Calculated properties

According to r2SCAN, TiFeRuIr [F-43m] has a wavelength of the reflectance dip of 560 nm and a reflectivity at the bottom of the spectral dip of 54 %.
According to r2SCAN+rVV10, BaSr2Ni [Cmcm] has a wavelength of the reflectance dip of 470 nm and a reflectivity at the bottom of the spectral dip of 53 %.
At the r2SCAN level, Y2AgZn16 [R3m] shows a wavelength of the reflectance dip of 650 nm and a reflectivity at the bottom of the spectral dip of 55 %.
At the r2SCAN+rVV10 level, La4IrTeSe2 [P2/m] shows a wavelength of the reflectance dip of 620 nm and a reflectivity at the bottom of the spectral dip of 22 %.
At the r2SCAN level, Y2Ni2Te [P-6m2] shows a wavelength of the reflectance dip of 570 nm and a reflectivity at the bottom of the spectral dip of 39 %.
At the r2SCAN level, SmRh2Si2 [I4/mmm] shows a wavelength of the reflectance dip of 440 nm and a reflectivity at the bottom of the spectral dip of 37 %.
At the r2SCAN level, Hf2NiPdCu2In2 [P-4m2] shows a wavelength of the reflectance dip of 450 nm and a reflectivity at the bottom of the spectral dip of 37 %.
According to r2SCAN, TaNi2Cu [I4/mmm] has a wavelength of the reflectance dip of 450 nm and a reflectivity at the bottom of the spectral dip of 50 %.